Calculated properties

HfTiMoNi (F4̄3m, #216), neutral Ni antisite on the Ti site, supercell size: 32 atoms, reference: pure elements; GGA-PBEsol; defect formation enthalpy ΔHf: 1.48 eV
TiCuSb (I4/mmm, #139); PET-OMAD-S (machine-learned potential); formation energy: -0.29 eV per atom
MnAgIn₂Se₄ (I4̄2m, #121), neutral Ag antisite on the In site, 32-atom host supercell; MS-PBEl; DOS near EF (about ±0.4 eV): 0.196 states/eV per atom; spin polarisation in the vicinity of the Fermi level: -24.04 %; total magnetization of the cell: 19.3 Bohr magnetons; largest atomic spin magnetic moment: 4.364 Bohr magnetons
Pd12AgSn3 (P4/mmm), Sb substituting for Sn (site 1 of 2), 1 in 6; GGA-PBEsol; substitution energy: 0.40 eV
Pd₉NiIn₂ (P4/mmm, #123), Ag-on-Pd substitution (site 3 of 4), substitution level 1/18; HSE (remark: doubtful: it includes the strain energy of another functional's geometry); substitution energy: 0.46 eV
LaY2In3 (P4/mmm), (110) surface, 8.0 Å film; r²SCAN; mean nearest-neighbor separation: 3.263 Å; slab thickness between the outermost nuclei: 6.114 Å; smallest interatomic separation: 3.213 Å
ordered Sr₀.₅Ca₀.₅N₂ (C2, #5), Ba-on-Sr substitution, substitution level 1/4; GGA-PBEsol; substitution energy: 0.13 eV
CsKNiCl₅ (Imm2, #44); GGA-PBEsol; magnetization M: 0.12 μB per atom
CaScSn₆ (P4/mmm, #123), Nb-on-Sc substitution, substitution level 1/4; GGA-PBEsol; unit-cell parameter a: 4.634 Å; cell length c: 9.116 Å; average nearest-neighbor distance at the 12-coordinate dopant site: 3.173 Å; relative change in mean atomic volume: -0.648 %
Fr₃IrF₆ (Fm3̄m, #225), (1 1 0) slab, film thickness 10.2 Å; HSE12s; VBM depth below vacuum: 5.06 eV
CoNiCu₂ (P3m1, #156), neutral Ni vacancy, 36-atom host supercell; r²SCAN (remark: doubtful); total magnetization of the cell: 21.97 Bohr magnetons
HfZrRuCo (F4̄3m, #216); EV93; magnetization M: 0.25 μB per atom
VMo2CrO6 (R3), Mn substituting for Cr, 1 in 4; GGA-PBEsol (remark: doubtful); total magnetization of the cell: 0.001 Bohr magnetons; largest atomic spin magnetic moment: 0.001 Bohr magnetons
NaPoSe₂ (I4₁/amd, #141), neutral Na vacancy, supercell size: 32 atoms, reference: pure elements; r²SCAN (remark: doubtful); defect formation enthalpy ΔHf: 2.54 eV
LiAlP2S6, Pb substituting for P in a sheet, 1 in 8; optB88-vdW; VBM depth below vacuum: 6.13 eV
Pt₃Ni₂CuAl₆ (P2/m, #10), Fe-on-Ni substitution, substitution level 1/4; GGA-PBEsol (remark: doubtful); total magnetization of the cell: 1.055 Bohr magnetons
TiTa₂VSi₈ (C2, #5), neutral Si vacancy (next to 4 Si, 2 Ta, 1 Ti and 1 V), 36-atom host supercell; MGGAC; DOS near EF (about ±0.4 eV): 0.389 states/eV per atom
TiMo2Se6 (P3m1), neutral Mo vacancy (site 1 of 2), 36-atom cell, from the pure elements; r2SCAN+rVV10; defect formation enthalpy ΔHf: 5.56 eV
Fe2NiGa (F-43m), (110) surface, 6.0 Å film; r²SCAN; magnetization M: 1.50 μB per atom
MgAl2GeO6 (C2/c); TASK; directional harmonic mean hole mass ⟨1/mh*⟩⁻¹: 1.934 m0
Zn₇S₄Se₃ (R3, #146); DD-RSH-CAM; computed largest spacing between adjacent energy levels near the Fermi level: 3.409 eV; computed energy gap between occupied and unoccupied states: 3.409 eV
V₅S₈ (C2/m, #12), Co-on-vanadium substitution (site 1 of 3), substitution level 1/10; GGA-PBEsol; substitution energy: 1.37 eV
Hf₅TaC₆, (010) slab, roughly 15 Å in thickness, corresponding to a {110} face of the cubic parent; HSE; workfunction: 3.31 eV
NiAu, (001) slab, t ≈ 14 Å, outermost Au atoms replaced with Cu; HSE (remark: doubtful); workfunction: 3.99 eV